Computed values

WVZr<sub>2</sub>Se<sub>8</sub>, sheet; r²SCAN (remark: not the ground state; doubtful); largest spin moment on one atom: 1.558 μB
Hf<sub>2</sub>CdMgO<sub>6</sub> in R3; LDA; hole mass (harmonic mean over directions): 1.432 m_e
Zr2CN in Pm; r²SCAN; density of states within about 0.4 eV of the Fermi level: 0.331 states/eV per atom
AgCaAs in P6<sub>3</sub>/mmc; SevenNet-0 (machine-learned potential); elastic constant C44: 19.92 GPa